First-principles data

crystal	space group	system	functional	remark	result
wurtzite GaN	P63mc	Zn on Ga's site next to a vacancy of Ga, net spin 0 μB at charge 0 and 1 μB at charge -1, in a metastable form at charge -1	r²SCAN + one-dimensional multiphonon theory with HSE06 coupling	the same atoms are lower as another defect; a lower electronic state was found; such values missed their lab check badly, and real capture can be far faster	direct multiphonon capture cross-section at 300 K (electron capture at charge 0) 4.2e-15 cm²
HfZrO4	Pc	Rh on Hf's site, net spin 0 μB at charge -3 and 1 μB at charge -4, in a metastable form at charge -3	HISS + one-dimensional multiphonon theory with HSE06 coupling	it has rearranged away from the named sites; a lower electronic state was found; one charge is never the lowest (negative U); the repulsion is overstated; such values missed their lab check badly, and real capture can be far faster	direct multiphonon capture cross-section at 300 K (electron capture at charge -3) 2e-21 cm²
c-Si	-	Ge–Si complex (Ge_Si–Si_i), net spin 0 μB at charge +2 and 1 μB at charge +1	HSE06 + one-dimensional multiphonon theory	one charge is never the lowest (negative U); such values missed their lab check badly, and real capture can be far faster	direct multiphonon capture cross-section at 300 K (hole capture at charge +1) 3.2e-18 cm²; direct multiphonon capture cross-section at 150 K (hole capture at charge +1) 2.3e-19 cm²; direct multiphonon capture cross-section at 450 K (hole capture at charge +1) 1e-17 cm²; direct multiphonon capture coefficient at 300 K (hole capture at charge +1) 4.9e-11 cm³/s; activation energy of the capture cross-section near 300 K (hole capture at charge +1) 0.09 eV
corundum (Al2O3)	-	Au incorporated on the Al sublattice, net spin 1 μB at charge +1 and 2 μB at charge 0	HISS + one-dimensional multiphonon theory with HSE06 coupling	from an extrapolated curve; other routes probably dominate; depends on where the coupling is taken; such values missed their lab check badly, and real capture can be far faster	direct multiphonon capture cross-section at 300 K (hole capture at charge 0) 4.4e-22 cm²
cubic In2O3	-	H–O complex (H_i–O_i), net spin 1 μB at charge +2 and 0 μB at charge +1, in a metastable form at charge +1	DD-r²SCAN + one-dimensional multiphonon theory with HSE06 coupling	the pair isn't bound at some charges; other routes probably dominate; such values missed their lab check badly, and real capture can be far faster	direct multiphonon capture cross-section at 300 K (electron capture at charge +2) 7e-16 cm²
4H-SiC	-	O–vacancy complex (O_C–Va_C), on the hexagonal site of C and the quasi-cubic site of C, net spin 0 μB at charge +2 and 1 μB at charge +1	HSE06 + one-dimensional multiphonon theory	from an extrapolated curve; other routes probably dominate; such values missed their lab check badly, and real capture can be far faster	direct multiphonon capture cross-section at 300 K (electron capture at charge +2) 5.7e-21 cm²; direct multiphonon capture cross-section at 150 K (electron capture at charge +2) 2.3e-21 cm²; direct multiphonon capture cross-section at 450 K (electron capture at charge +2) 2.2e-20 cm²; direct multiphonon capture coefficient at 300 K (electron capture at charge +2) 1.1e-13 cm³/s; activation energy of the capture cross-section near 300 K (electron capture at charge +2) 0.07 eV